DFT results

* aqueous-phase [NbO(C2H4NO2)(C2H5NO2)(OH)2], distorted octahedral, singlet, ligand bound by 1 amine N and 2 carboxyl O, protonated at amine N; ligand, in any protonation state: glycinate: ωB97M-V/SMD//B3LYP-D4 with no outer waters HOMO energy level (E_HOMO) -10.350 eV, LUMO eigenvalue (state may have diffuse character) 0.739 eV, continuum solvation energy -269.0 kJ/mol, dipole moment μ 25.27 D
* aqueous [Ga(C4H13N3)(H2O)3]³⁺, octahedral, singlet, ligand bound by 3 amine N; ligand, in any protonation state: diethylenetriamine: ωB97M-V/SMD//B3LYP-D4 with no outer waters HOMO energy level (E_HOMO) -11.367 eV, LUMO eigenvalue (state may have diffuse character) 0.259 eV, continuum solvation energy -1799.1 kJ/mol, molecular dipole moment referenced to the center of mass 8.46 D
* aqueous-phase [MoO(C6H5O7)(H2O)2], distorted octahedral, doublet, ligand bound by 1 alcohol O and 2 carboxyl O, protonated at carboxyl O; ligand, in any protonation state: citrate: ωB97M-V/SMD//B3LYP-D4 with no outer waters HOMO energy level (E_HOMO) -9.317 eV, LUMO eigenvalue (state may have diffuse character) -0.744 eV, continuum solvation energy -240.9 kJ/mol, dipole moment μ 14.69 D
* [Ta(C4H3O6)(OH)4]²⁻(aq), distorted octahedral, singlet, ligand bound by 1 alcohol O and 1 carboxyl O, protonated at alcohol O; ligand, in any protonation state: L-tartrate: ωB97M-V/SMD//B3LYP-D4 with no outer waters HOMO energy level (E_HOMO) -9.618 eV, LUMO eigenvalue (state may have diffuse character) 0.846 eV, continuum solvation energy -766.2 kJ/mol, molecular dipole moment referenced to the center of mass 13.78 D
* aqueous [Ti(C2H8O7P2)(OH)2(H2O)2]²⁺, octahedral, singlet, ligand bound by 2 phosphoryl O, protonated at alcohol O and phosphoryl O ×4; ligand, in any protonation state: 1-hydroxyethane-1,1-diphosphonate: ωB97M-V/SMD//B3LYP-D4 with no outer waters HOMO energy level (E_HOMO) -11.119 eV, LUMO eigenvalue (state may have diffuse character) -0.450 eV, continuum solvation energy -847.9 kJ/mol, molecular dipole moment referenced to the center of mass 2.85 D
* [La(C5H7O2)(OH)(H2O)4]+ in water, distorted pentagonal bipyramidal, singlet, ligand bound by 2 carbonyl O; ligand, in any protonation state: acetylacetonate: ωB97M-V/SMD//B3LYP-D4 with no outer waters HOMO energy level (E_HOMO) -8.647 eV, LUMO eigenvalue (state may have diffuse character) 0.358 eV, continuum solvation energy -402.4 kJ/mol, molecular dipole moment referenced to the center of mass 15.53 D
* aqueous [Co(C10H8N2)(H2O)4]²⁺, octahedral, quartet, ligand bound by 2 ring N; ligand, in any protonation state: 2,2′-bipyridine: ωB97M-V/SMD//B3LYP-D4 with no outer waters HOMO energy level (E_HOMO) -9.276 eV, LUMO eigenvalue (state may have diffuse character) -0.304 eV, continuum solvation energy -758.8 kJ/mol, molecular dipole moment referenced to the center of mass 9.07 D
* aqueous-phase [Hf(C5H7NO4)(OH)2(H2O)2], distorted pentagonal bipyramidal, singlet, ligand bound by 1 amine N and 2 carboxyl O; ligand, in any protonation state: L-glutamate: ωB97M-V/SMD//B3LYP-D4 with no outer waters HOMO energy level (E_HOMO) -10.196 eV, LUMO eigenvalue (state may have diffuse character) 0.674 eV, continuum solvation energy -200.6 kJ/mol, dipole moment μ 14.18 D
* aqueous-phase [Mo(C2H4NO2)(OH)3(H2O)], distorted octahedral, triplet, ligand bound by 1 amine N and 1 carboxyl O; ligand, in any protonation state: glycinate: ωB97M-V/SMD//B3LYP-D4 with no outer waters HOMO energy level (E_HOMO) -8.105 eV, LUMO eigenvalue (state may have diffuse character) 0.268 eV, continuum solvation energy -197.8 kJ/mol, dipole moment μ 14.23 D
* aqueous [Ru(NH3)5(H2O)2]⁴⁺, capped trigonal prismatic, singlet: ωB97M-V/SMD//B3LYP-D4 with no outer waters HOMO energy level (E_HOMO) -11.672 eV, LUMO eigenvalue (state may have diffuse character) -1.562 eV, continuum solvation energy -3223.0 kJ/mol, molecular dipole moment referenced to the center of mass 3.65 D
* [TiO(C3H3O4)(H2O)3]+ in water, distorted octahedral, singlet, ligand bound by 2 carboxyl O, protonated at carboxyl O; ligand, in any protonation state: malonate: ωB97M-V/SMD//B3LYP-D4 with no outer waters HOMO energy level (E_HOMO) -10.698 eV, LUMO eigenvalue (state may have diffuse character) 0.059 eV, continuum solvation energy -427.6 kJ/mol, molecular dipole moment referenced to the center of mass 19.37 D
* [Mg(C2O4)(OH)(H2O)3]⁻(aq), octahedral, singlet, ligand bound by 2 carboxyl O; ligand, in any protonation state: oxalate: ωB97M-V/SMD//B3LYP-D4 with no outer waters HOMO energy level (E_HOMO) -9.507 eV, LUMO eigenvalue (state may have diffuse character) 0.621 eV, continuum solvation energy -445.7 kJ/mol, molecular dipole moment referenced to the center of mass 21.32 D
* aqueous [TeO2(HO2)2(OH)2]²⁻, octahedral, singlet, ligand bound by 2 O, protonated at O ×2; ligand, in any protonation state: peroxide: ωB97M-V/SMD//B3LYP-D4 with no outer waters HOMO energy level (E_HOMO) -9.168 eV, LUMO eigenvalue (state may have diffuse character) 0.239 eV, continuum solvation energy -868.0 kJ/mol, molecular dipole moment referenced to the center of mass 5.43 D
* aqueous [Mn(H3SiO4)(OH)(H2O)4], octahedral, sextet, ligand bound by 1 O, protonated at O ×3; ligand, in any protonation state: silicate: ωB97M-V/SMD//B3LYP-D4 with no outer waters HOMO energy level (E_HOMO) -8.412 eV, LUMO eigenvalue (state may have diffuse character) 0.463 eV, continuum solvation energy -250.1 kJ/mol, dipole moment μ 17.77 D
* aqueous [Ag(C2H3N3)2]⁺, linear, singlet, ligand bound by 2 ring N, protonated at ring N ×2; ligand, in any protonation state: 1,2,4-triazole: ωB97M-V/SMD//B3LYP-D4 with no outer waters HOMO energy level (E_HOMO) -10.096 eV, LUMO eigenvalue (state may have diffuse character) 0.824 eV, continuum solvation energy -243.8 kJ/mol, molecular dipole moment referenced to the center of mass 2.84 D
* [Hf(HPO4)(H2PO4)(OH)3(H2O)]²⁻(aq), distorted octahedral, singlet, ligand bound by 2 phosphoryl O, protonated at phosphoryl O ×3; ligand, in any protonation state: phosphate: ωB97M-V/SMD//B3LYP-D4 with no outer waters HOMO energy level (E_HOMO) -9.965 eV, LUMO eigenvalue (state may have diffuse character) 0.733 eV, continuum solvation energy -822.2 kJ/mol, molecular dipole moment referenced to the center of mass 21.59 D
* [Ti(NH3)(H2O)6]⁴⁺(aq), capped trigonal prismatic shape, total spin S = 0: ωB97M-V/SMD//B3LYP-D4 with no outer waters HOMO energy level (E_HOMO) -13.476 eV, LUMO eigenvalue (state may have diffuse character) -2.541 eV, continuum solvation energy -3355.0 kJ/mol, molecular dipole moment referenced to the center of mass 2.42 D
* aqueous-phase [Ru(C2H4NO2)2(OH)(H2O)], octahedral, doublet, ligand bound by 2 amine N and 2 carboxyl O; ligand, in any protonation state: glycinate: ωB97M-V/SMD//B3LYP-D4 with no outer waters HOMO energy level (E_HOMO) -8.717 eV, LUMO eigenvalue (state may have diffuse character) -0.146 eV, continuum solvation energy -234.3 kJ/mol, dipole moment μ 17.08 D
* aqueous [As(C4H2O6)(OH)3]²⁻, octahedral, singlet, ligand bound by 2 alcohol O and 1 carboxyl O; ligand, in any protonation state: L-tartrate: ωB97M-V/SMD//B3LYP-D4 with no outer waters HOMO energy level (E_HOMO) -9.187 eV, LUMO eigenvalue (state may have diffuse character) 0.796 eV, continuum solvation energy -790.7 kJ/mol, molecular dipole moment referenced to the center of mass 9.28 D
* [Ce(SO4)(H2O)7]²⁺(aq), tricapped trigonal prismatic, singlet, ligand bound by 2 sulfuryl O; ligand, in any protonation state: sulfate: ωB97M-V/SMD//B3LYP-D4 with no outer waters HOMO energy level (E_HOMO) -10.841 eV, LUMO eigenvalue (state may have diffuse character) -2.971 eV, continuum solvation energy -1174.5 kJ/mol, molecular dipole moment referenced to the center of mass 32.45 D